Simulation summary

Compound & Symmetry & Functional & Permittivity at 633 nm (ε1) & Permittivity at 633 nm (ε2) \\
\hline
Ca$_{2}$Pt$_{6}$Si$_{3}$ & P$\bar{6}$2m & r2SCAN meta-GGA & -0.89 & 19 \\